With DFT (r2SCAN), we obtain for rhombohedral BeCd₂ZnTe₄ (R3m, rhombohedral) ((0001) plane strained biaxially by +3%, remaining dimensions unchanged) an energy relative to the unstrained structure of 16.01 meV per atom and an average in-plane stress (σxx + σyy)/2 (tensile > 0) of 2.638 GPa. Calculations on HfSe2I2 (C2/m) with r²SCAN+D3(BJ) yield a hole effective mass (harmonic mean over directions) of 1.577 mₑ.